cadmium telluride, Pb_Cd center, overall spin moment 0 μB when the defect charge is +2, 1 μB when it is +1 by DD-r2SCAN (remark: such barriers missed their lab check, and real ones can be far lower) -> Marcus activation energy for electron capture by the defect in charge state +2 1.89 eV, ΔEb for hole capture, q = +1 (classical, from potential energy curves along the configuration coordinate) 0.02 eV, nonradiative hole capture barrier in the Marcus approximation, charge state +1 before capture 0.02 eV
pristine (001) facet of m-HfO2, surface Hf atom (bonded to 5 O, and to O of the adsorbate; 0.9 Å below the adsorbate-free surface's top heavy atom) beside intact adsorbed hexafluoroacetylacetone (enol), coverage 0.95 × 10¹⁴ cm⁻² by PBEsol ΔSCF on r2SCAN+rVV10 geometries (remark: its lab check passed, but had no case like this; the surface is metastable, as it has a lower form; its calibration, in a metal, may not carry over; at best metastable, as a reacted form is lower; a bond of the surface opens; less sure for a transition metal in a compound) -> Hf 4f7/2 core-level binding energy (CLBE, from the surface's pre-adsorption vacuum level, aligned to one measured peak) 21.90 eV
(110)-oriented silicon in which every top surface atom carries one H atom, etch step (*Si)(*SiH)2Si(NH2) + HF(g) → (*Si)(*SiH)SiF(NH2) + *SiH2 (HF breaking the Si-Si chain bond), simulation cell of 1.25 nm² by HSE06-D3(BJ)//r2SCAN+rVV10 (remark: its k-points omit Γ, so the gap may be too wide) -> calculated initial thin-slab band gap including surface states 2.50 eV, position of the slab's highest filled level prior to reaction, with the vacuum level set to zero -5.50 eV, slab conduction band minimum (CBM) including surface states, relative to vacuum, before reaction -3.00 eV, calculated HOMO–LUMO gap of the thin slab at the transition state, including surface states 2.48 eV, calculated post-reaction thin-slab bandgap (products adsorbed, surface states included) 2.47 eV
the reaction HfH(NH2)CpCl* → HfH(NH2)(Cp)* + Cl* on Hf/N-terminated HfN(100) by RPBE//rev-vdW-DF2 -> activation energy from the adsorbed reactant 0.38 eV
α-quartz SiO2(0001) with a geminal silanol density of 9.7 nm⁻², Si atom (bonded to 2 H, and to O of the surface) of intact adsorbed SiH2, coverage 0.70 × 10¹⁴ cm⁻² by r2SCAN+rVV10 -> distance from Si to its nearest bonded H neighbour 1.50 Å, longest Si–H bond 1.51 Å, Si–O bond length to the surface 1.93 Å, z coordinate relative to the highest non-hydrogen atom of the slab without adsorbate 1.5 Å
amorphous Ga2O3, O atom (bonded to 3 Ga; 2.46 Å from the defect) at an O vacancy holding one H (charge -1; as H on metal; the missing O was bonded to 3 Ga; nearest metals Ga at 1.4 Å, Ga at 1.7 Å, Ga at 2.1 Å, Ga at 3.1 Å and Ga at 3.5 Å) by r2SCAN meta-GGA (remark: not checked against measurements; a learned potential made the glass; metals trap two of the electrons; without the cell's charged background, about 0.2 eV higher per unit of positive charge; with the core hole its sign may differ) -> O 1s binding energy shift without final-state effects, relative to the O average in the defect-free film -0.24 eV, initial-state ΔBE(O 1s) vs. the same atom without the defect -0.46 eV
alpha-quartz germanium dioxide, nearest-neighbor N_O–Al_Ge pair, charge +1, spin 1/2, about C1 symmetry, nucleus: Al with 3 O at 1.68 to 1.89 Å and 1 N at 1.94 Å, part of the defect, 1.94 Å from the atom with the most spin by r2SCAN on HSE06 geometries -> ²⁷Al CQ -18.0 MHz, spin density integrated over the atom's Voronoi cell -0.002 electrons
gallium nitride, nearest-neighbor Be_i–Li_Ga pair, overall spin moment 1 μB when the defect charge is +1, 0 μB when it is 0 by HSE06 + one-dimensional multiphonon theory (remark: it has rearranged away from the named sites; the same atoms are lower as another defect; such values missed their lab check badly, and real capture can be far faster) -> σp (direct multiphonon, 150 K, q = 0) 1e-14 cm²
intermediate of the gas-phase reaction Hf(MeCp)2(CH3)2 + HOSiH2OSiH2OH → Hf(OSiH2OSiH2OH)(MeCp)2(CH3) + CH4, singlet, whose only reacting bonds are the old H-O and the new H-C; path: direct proton transfer from the second OH; second reactant: a molecular model of a pair of neighbouring silanols; surface modeled: silica by r2SCAN-D4//ωB97X-D3(BJ) (remark: not checked against measurements) -> relative enthalpy ΔH at 298 K (isolated reactants taken as zero) -211.0 kJ mol⁻¹
the reaction 3 MoO2Br2(g) + 8 HCOOH(g) → Mo(s) + 2 MoOBr3(g) + 8 CO2(g) + 4 H2(g) + 4 H2O(g) by r2SCAN+rVV10//rev-vdW-DF2 (remark: this method missed its lab check, putting depositions too far uphill) -> electronic reaction energy ΔEr 0.43 eV, free energy change of the reaction at 200 °C, 1 bar of each gas -4.44 eV, free energy change of the reaction at 300 °C, 1 bar of each gas -5.29 eV, free energy change of the reaction at 400 °C, 1 bar of each gas -6.15 eV
aqueous-phase scission of the tungsten–oxygen bond in WO2(OH)-OWO2OH (a molecular model for WO3) by the F⁻ ion, 1 explicit waters added, 1 mol/L etchant, incoming group attaches to the metal first by r2SCAN-D4/SMD//B3LYP-D4 (remark: this method missed its lab check; the change with temperature is unreliable; rough, as its top isn't a saddle; the metal has fewer neighbors than in many solids, so may react far more easily than its film; the metal may hold too few waters; with so few waters the barrier may be far off; ωB97M-V's barriers on metals are below measured ones; forms with a further bridge, which can be much lower, were left out) -> decadic logarithm of the Eyring–Polanyi rate per bond in s⁻¹ at 80 °C with etchant at 1 mol dm⁻³ 7.7
In-Zn-O in the amorphous phase (In:Zn at. ratio 1:2), O atom (bonded to 2 In and 2 Zn; 3.03 Å from the defect) at an O vacancy (charge +2; the missing O was bonded to 2 In and 2 Zn; nearest metals In at 2.4 Å, Zn at 2.5 Å, Zn at 2.7 Å, In at 2.8 Å and Zn at 2.9 Å) by HSE06 on r2SCAN geometries (remark: such values missed their lab check; a learned potential made the glass; includes a lasting rearrangement of the glass) -> ¹⁷O quadrupolar coupling constant C_Q -2.78 MHz
4H-SiC (P63mc) with Be on 1.56% of the Si sites (7.6×10²⁰ cm⁻³), periodic array of neutral dopants, site beside 4 C (hexagonal), at the undoped r2SCAN lattice, site symmetry 3m, no spin-orbit coupling by TASK on r2SCAN geometries (remark: not checked against measurements; another form is close in energy, and other methods may prefer it; its carriers are neither clearly free nor bound) -> EC(doped) − EC(undoped) with the host cores aligned 0.077 eV, Bloch character retained by the conduction band edge 99 %, Be contribution to the conduction band minimum 0.1 %, CB edge exchange splitting (minority spin minus majority spin) 0.005 eV
titanium disilicide in Cmcm, Ar at a vacancy trap on the Ti sublattice, 10 Si and 2 Ti around the argon atom by r2SCAN meta-GGA -> shortest argon-silicon distance 2.61 Å, shortest argon-titanium distance 3.29 Å, d(Ar–V_Ti) with the vacancy at the nearest ideal Ti site 0.07 Å
rhombohedral perovskite lanthanum aluminate, diffusion of interstitial P, path: the lowest for long-range travel, charge -1 by HSE06 hybrid DFT (remark: rough, as the host's stress is far from linear; depends on the cell's size; a rival form or path lies close; not checked against measurements) -> lowest eigenvalue of the saddle-point elastic dipole tensor relative to the orientation-averaged ground state (positive for lattice expansion) 0.1 eV, intermediate principal value of the saddle-point elastic dipole tensor relative to the orientation-averaged ground state (positive = expansive) 4.8 eV, largest principal value of the saddle-point elastic dipole tensor relative to the orientationally averaged ground-state dipole tensor (positive for lattice expansion) 18.9 eV
the reaction Ru(dmpd)2* + O* → Ru(dmpd)* + CH3C(CH2)CHC(CH2)(CH3)O* on Ru(10-15) precovered with 5.9 O per nm², 1.69 nm² cell, dmpd: 2,4-dimethylpentadienyl by optB88-vdW//rev-vdW-DF2 (remark: the same calculation in rev-vdW-DF2 missed its lab check on clean surfaces' barriers; the layer rearranges into a higher form than its reference, and a lower one may exist; the search may have missed a lower arrangement of the layer; DFT didn't follow the whole path; it binds differently on the clean surface; the clean surface's cell may differ in width; the clean surface's value is doubtful) -> change in transition-state energy from the clean surface, with both energies relative to the gas 1.29 eV
4H-SiC(000-1) slab whose top C atoms each carry one H, etch step (*Si)3CH + OH(g) → (*Si)3C• + H2O(g) (OH• taking H), surface area of 0.98 nm² per cell by rev-vdW-DF2//r2SCAN+rVV10 (remark: not checked against measurements; on the hexagonally stacked one of this polytype's two terraces; the gas has taken charge in one state, which semilocal DFT tends to put too low) -> adsorption energy of the unreacted molecule (negative = exothermic) -0.76 eV
aluminum nitride, nearest-neighbor Ga_Al–C_N pair, energetically preferred configuration in each charge state by HSE06 hybrid DFT (remark: not checked against measurements) -> ε(0/1+) − Ev 0.69 eV, pressure coefficient of the (+1/0) charge transition level with respect to the valence band edge -4 meV/GPa, d(EC − ET)/dp, +1/0 level 48 meV/GPa
SiMe3Cl adsorbed on bare tetragonal SrTiO3(001), TiO2-ended, coverage 0.83 per nm², reacted: split into SiC3H9 (on O and Ti) and Cl (on Ti), 1 Si-Cl bond opened by rev-vdW-DF2//r2SCAN+rVV10 (remark: not checked against measurements; the real surface's reconstruction is left out; other products may be lower) -> energy of reactive adsorption from the gas phase, negative for exothermic adsorption -1.79 eV
rhodium in Fm-3m, cleavage fracture on a (111) plane decorated with W_Rh substitutional defects, 4.0 W atoms/nm² (1 per 4 primitive surface cells), charge-neutral supercell, cleaved between atomic layers 2.19 Å apart by r2SCAN meta-GGA (remark: not checked against measurements; r2SCAN probably overstates the clean faces' magnetism) -> relaxed cleavage energy (sum over both faces) 4.92 J m⁻²
zinc oxide in P63mc, B4 structure, shear plane (0001), shear direction [1-100], other stresses relaxed to a constant 2 GPa hydrostatic tension, stress and strain as increments from the hydrostatic state by HSE06 on r2SCAN geometries (remark: not checked against measurements) -> ideal shear strength τ_max (estimated at the strain where the r2SCAN stress peaks) 9.87 GPa
Ag on N's site in free-standing monolayer h-BN by rev-vdW-DF2 (remark: such values missed their lab check) -> ε(1+/2+) − Ev -1.34 eV, vacuum-aligned ε(+2/+1) -7.31 eV, ε(0/1+) − Ev 0.64 eV, vacuum-aligned ε(+1/0) -5.33 eV
Ga-Zn-O in the amorphous phase (Ga:Zn at. ratio 1:5), O atom (neighbours Zn at 1.85 Å (which has 3 O), Zn at 1.94 Å (4 O), Zn at 1.95 Å (4 O)), quenched, defect-free, sample ID 1, 1 eV broadening applied, energy calibrant: measured ZnO peak by r2SCAN with half a core hole (remark: such values missed their lab check; a learned potential made the glass) -> onset energy of the oxygen K-edge NEXAFS spectrum at the 0.25 Mb level 531.23 eV, O K-edge XAS intensity-weighted average energy (IWAE, 528–548 eV) 538.67 eV, O K-edge NEXAFS peak position (1st of 3) 534.5 eV, energy of the 2nd of 3 maxima in the oxygen K-edge X-ray absorption spectrum 540.0 eV, O K-edge photoabsorption peak location (no. 3 of 3) 544.2 eV
interstitial Ga near the interface of amorphous HfO2 on amorphous InGaZn4O7, 6.8 Å into the amorphous InGaZn4O7 from interface 1, bonded to 5 O at charge +3 by r2SCAN meta-GGA (remark: one site in one model; shallow levels aren't counted; includes a wider rearrangement of the stack; the defect moves or rebonds away from this site) -> q for E_VBM ≤ EF ≤ E_CBM in a-InGaZn4O7 3 e